DFT results

amorphous SiO2 surface with an OH density of 4.1 nm⁻², full inhibitor layer of butylamine (bound by BuNH2 + OH* → C4H10N* + H2O), 1.45 nm² supercell, coverage of 3.4 molecules/nm² | r2SCAN+rVV10 (remark: this method missed its lab check on layers' densities and losses; one patch of a glass that a learned potential made; the full layer is unfavourable at 200 °C and 100 Pa; the slab has a lower form; this layer may not form) | average reaction energy per molecule: 0.21 eV | reaction energy for re-adsorption of the most weakly bound molecule: 0.36 eV